Computed values

When the Ta-Pt compound TaPt₂ [Cmcm] is calculated with r²SCAN, the enthalpy of formation is -0.81 eV per atom.

We ran r²SCAN on zirconium titanium niobium antimonide (ZrTi₃Nb₂Sb₂) [I4mm] and found that its enthalpy of formation is -0.39 eV per atom.

We ran rVV10 on a 2D slab of magnesium manganese oxide (MgMn₂O₈) [P3̄m1] (thickness 1 layer) and found that its enthalpy of formation is -1.61 eV per atom.

When the Mg-Al-Sc-Cd compound MgAl₃Sc₂Cd₂ [Immm] is calculated with r²SCAN-L, the enthalpy of formation is -0.25 eV per atom.

When hafnium molybdenum tin selenide (HfMoSn₃Se₁₀) [Cm] is calculated with TM (remark: doubtful: it includes the strain energy of another functional's geometry), the enthalpy of formation is -0.59 eV per atom.

When vanadium molybdenum nitride (V₃Mo₅N₈) [P6̄m2] is calculated with GGA-PBEsol, the enthalpy of formation is -0.85 eV per atom.

When a sheet of CdSnSCl2 [Cmcm] (1 layer) is calculated with r²SCAN (remark: doubtful: it includes the strain energy of another functional's geometry), the enthalpy of formation is -1.00 eV per atom.

When the Fe-Co-Ga compound Fe₄CoGa₂ [R3̄m] is calculated with r²SCAN (remark: doubtful), the enthalpy of formation is -0.10 eV per atom.

We ran PET-OMat-S (machine-learned potential) on TiTa2Mo3 [P4/mmm] and found that its enthalpy of formation is -0.13 eV per atom.

When the Ti-Ir compound TiIr₅ [Cmmm] is calculated with r²SCAN, the enthalpy of formation is -0.49 eV per atom.

We ran MACE-MPA-0 (machine-learned potential) on In₃AlP₂As₂ [Cmm2] and found that its enthalpy of formation is -0.31 eV per atom.

When the Ni-Sn compound Ni₃Sn₄ [R3̄m] is calculated with GGA-PBEsol, the enthalpy of formation is -0.27 eV per atom. Experimentally, Ni3Sn4 (C2/m) has a formation enthalpy of -168 kJ/mol (298 K).

We ran MACE-MPA-0 (machine-learned potential) on yttrium tantalum selenide (YTaSe₄) [C2/c] and found that its enthalpy of formation is -1.07 eV per atom.

When the Au-Ag-In compound Au₈Ag₃In₂ [Cmmm] is calculated with OFR2 (remark: doubtful: it includes the strain energy of another functional's geometry), the enthalpy of formation is -0.07 eV per atom.

When yttrium germanide (Y₅Ge₆) [Cmmm] is calculated with MACE-MPA-0 (machine-learned potential), the enthalpy of formation is -0.80 eV per atom.

When vanadium tungsten aluminum carbide (V₃WAl₂C₂) [P3m1] is calculated with SOGGA (remark: doubtful: it includes the strain energy of another functional's geometry), the enthalpy of formation is -0.46 eV per atom.

We ran MS-B86bl on tantalum germanide (TaGe) [P2₁3] (remark: doubtful: it includes the strain energy of another functional's geometry) and found that its enthalpy of formation is -0.35 eV per atom.

We ran r²SCAN+SOC on lead cadmium sulfide (Pb₂CdS₃) [Cmcm] (remark: doubtful: it includes the strain energy of another functional's geometry) and found that its enthalpy of formation is -0.60 eV per atom.

When Hf2Ta2Te3SSe4 [Cm] is calculated with vdW-DF3-opt2 (remark: doubtful: it includes the strain energy of another functional's geometry), the enthalpy of formation is -0.90 eV per atom.

We ran GGA-PBEsol on the Mn-Ni-Al-Ga compound Mn₂Ni₁₀AlGa₃ [Amm2] and found that its enthalpy of formation is -0.27 eV per atom.

We ran GGA-PBEsol on Co4PdNi3 [C2/m] and found that its enthalpy of formation is 0.04 eV per atom.

When a sheet of Ti2PS2 [R-3m] (1 layer) is calculated with vdW-DF3-opt2, the enthalpy of formation is -1.32 eV per atom.

We ran PET-OMAD-S (machine-learned potential) on lanthanum gold silicide (LaAuSi) [P6₃/mmc] and found that its enthalpy of formation is -0.89 eV per atom.

When the Hf-Fe-Ni compound HfFe₂Ni₃ [Imm2] is calculated with GGA-PBEsol, the enthalpy of formation is -0.23 eV per atom.